| formula | symmetry | system | method | result | expt. |
|---|---|---|---|---|---|
| MnMo3B4 | Pmm2, #25 | (0 0 1) surface | r2SCAN | γ_surf 2.75 J m-2 | - |
| zirconium digermanide (ZrGe2) | Cmcm, #63 | - | HSE06 | theoretical electronic band gap 0.00 eV | band gap = 0 eV (oC12 (ZrSi2), a metal, no gap) |
| NiSr6Na2 | Fm-3m, #225 | - | r2SCAN | formation enthalpy 0.02 eV per atom | - |
| Bi2Ti4O11 | C2/m | - | r2SCAN | magnetic moment per atom 0.00 Bohr magnetons per atom | - |